Q: What does r²SCAN give for Cs3Rb3MgF8 (R-3m)?
A: The Rb quadrupolar coupling magnitude is 29.2 MHz, the highest Rb NQR frequency is 15.1 MHz, the principal EFG component Vzz at the Mg site is 0.138 ×10²¹ V/m², the asymmetry parameter of the electric field gradient at Mg is 0.00, the Mg quadrupolar coupling magnitude is 0.666 MHz and the highest Mg NQR frequency is 0.200 MHz.

Task: estimate the r²SCAN result for Fe3Ni (#71).
Answer: mean atomic volume 11.6 Å³ per atom

Task: estimate the r²SCAN result for HfNb3C4 (#65).
Answer: small-sphere absorption in water over the 400–700 nm range 18 μm²/μm³ and small-sphere absorption in water over the 700–1350 nm range 8.4 μm²/μm³

Q: What does r²SCAN give for MoCo2Ir (#38)?
A: The N(EF) including spin-orbit coupling is 0.54 per eV per atom.

Q: What does r²SCAN give for YZnAl (#46)?
A: The 4d orbital population per Y atom (occupied states) is 2.4, the centre of gravity of the occupied Y 4d states with respect to the Fermi energy is -1.91 eV, the 3d orbital population per Zn atom (occupied states) is 9.9, the centre of gravity of the occupied Zn 3d states with respect to the Fermi energy is -7.27 eV, the 3p orbital population per Al atom (occupied states) is 2.6 and the centre of gravity of the occupied Al 3p states with respect to the Fermi energy is -2.52 eV.

Q: What does r2SCAN+U give for MnSc2SnO6 (#146)?
A: The bulk modulus B0 is 175 GPa.

Task: estimate the r²SCAN result for CuZnRuO4 (#74).
Answer: single-crystal elastic constant C11 266 GPa, single-crystal elastic constant C12 117 GPa, single-crystal elastic constant C13 141 GPa, single-crystal elastic constant C22 294 GPa, single-crystal elastic constant C23 120 GPa and single-crystal elastic constant C33 216 GPa

Q: What does r2SCAN+rVV10 give for Y6Sb2AsSe3 (#12)?
A: The width of the energy range where the principal components of Re ε differ in sign is 0.00 eV and the average interband ε₂ between 800 and 2500 nm is 6.4.

Q: What does r2SCAN+rVV10 give for C13H10CuN2O4 (#4)?
A: The effective mass of holes in a direction inclined at 6° to [101] is 11 m_0, the hole eff. mass (25° from a) is 38 m_0 and the hole effective mass along [010] is 48 m_0.

Q: What does r²SCAN give for BaIrAl9 (#194)?
A: The 5p orbital population per Ba atom (occupied states) is 5.9, the centre of gravity of the occupied Ba 5p states with respect to the Fermi energy is -13.82 eV, the 5d orbital population per Ir atom (occupied states) is 8.2, the centre of gravity of the occupied Ir 5d states with respect to the Fermi energy is -3.95 eV, the 3p orbital population per Al atom (occupied states) is 2.2 and the centre of gravity of the occupied Al 3p states with respect to the Fermi energy is -3.73 eV.

Task: estimate the r2SCAN+rVV10 result for Y4SnSe2 (Cmcm).
Answer: E_form -1.47 eV/atom

Q: What does r²SCAN give for LiBrO4·H2O (#15)?
A: The CBM effective mass is 0.90 m_0.